Calculated properties

r²SCAN predicts that the molybdenum rhenium boride MoRe3B4 (P3m1) (wavelength: 633, thickness: 10) has a minimum plasma frequency over polarization directions of 4.43 eV, a principal plasma energy ratio ħω_p,mid/ħω_p,max of 0.74, a 633 nm reflectivity of 51 %, a −Re(ε)/Im(ε) at a wavelength of 633 nm of 0.00, a L* of 78 and an a* of -2.
Boltzmann equation in PET-MAD, on a structure that the potential relaxed and DFT didn't predicts that BiAu2SbTe2 (Cc) (temperature: 300) has a relative coherence contribution to the lattice thermal conductivity at 300 K (BTE, machine-learned potential) of 7.19 %, a 4-phonon scattering normalised by total scattering for heat-transporting modes at 300 K (phonon Boltzmann equation, MLFF) of 14.0 %, a Λ_50 at 300 K (phonon BTE, MLIP) of 20.6 nm, a κ_L along a at 300 K (MLIP, BTE) of 1.13 W/(m K), a lattice thermal conductivity along the b axis at 300 K from the Boltzmann transport equation with a machine-learning potential of 0.62 W/(m K) and a c-axis phonon thermal conductivity κ_ph at T = 300 K (Boltzmann transport equation, MLFF) of 1.09 W/(m K).